{"compound": "polar orthorhombic (Pca21) ZrO2 with Zn on 3.12% of the cation sites and Mo on 3.12% of the cation sites", "system": "stress-free, one quasi-random Zr30ZnMoO64 cell, lowest unconstrained path found for polarization reversal in 32 formula units", "method": "DFT (LDA)", "remark": "not checked against measurements", "barrier height for polarization switching [meV per formula unit]": 18.8}